First-principles data

Crystal & Symmetry & System & experiment & Method & Remark & E$_{form}$ [eV atom⁻¹] \\
\hline
In2Ag3Au3Sb2 & Pmm2 & 1 + 1 superlattice & - & PET-OMAD-S (machine-learned potential) & doubtful: it relaxed to a cell whose proportions differ from the given one's by over 8% & 0.0 \\
Zr$_2$TaSb & P4/mmm, tetragonal & - & - & PBEsol & - & -0.4 \\
Cr2Co2SiGe & P-6m2 & 1 + 1 superlattice & - & PBEsol & - & -0.2 \\
η-AuSn$_4$ & Ccce, orthorhombic & - & AuSn4 (η, PtSn4 type, Aea2): formation enthalpy -39.5 kJ/mol & SCAN & - & -0.1 \\
La$_2$FeRuAl$_6$ & P4/mmm, tetragonal & 2 + 2 superlattice & - & N12 & - & -0.6 \\
Ba2Cu2AsSb & Pmma & - & - & rMS-RPBEl & doubtful: it includes the strain energy of another functional's geometry & -0.7 \\
Na$_2$SrSeS & P-3m1, trigonal & 4 + 4 superlattice & - & SOGGA & - & -1.4 \\
Ca2ZnCdP2 & Cm & 1 + 1 superlattice & - & PBEsol & - & -0.7 \\